DFT results

| Formula | Symmetry | System | Method | Result | expt. |
|---|---|---|---|---|---|
| trigonal ordered In<sub>0.5</sub>Al<sub>0.5</sub>N | P3m1 | +1% uniaxial strain along [0001] | WC | ΔE vs. the undeformed cell 1.073 meV/atom; uniaxial stress σ (positive in tension) 2.837 GPa | - |
| trigonal O<sub>3</sub>Sb<sub>2</sub> | P-3m1 | - | HSE06@PBE | theoretical E<sub>g</sub>^dir 1.516 eV | O3Sb2 (orthorhombic, Pccn): optical gap 3.3 eV |